Calculated properties

Calculations on Al2SbAs in P-4m2 with PBE yield a highest Gamma-point phonon wavenumber of the calculated cell of 359.9 cm-1 and an AlSb–AlAs mixing energy (F-43m endmembers as reference) of 34.47 meV per atom. Calculations on Ta5VN6 in P-6, No. 174 with PBEsol yield an average volume per atom of 11 A^3/atom. With PBEsol, we obtain for Hg substituting for Ga (site 3 of 3) in In4Ga3As7 in Cm (1 in 9) (remark: doubtful) a total magnetization of the cell of 0.001 μ_B and a maximum local spin moment of 0.000 μ_B. With PBEsol, we obtain for orthorhombic NiGe a heat of formation of -0.4 eV atom⁻¹.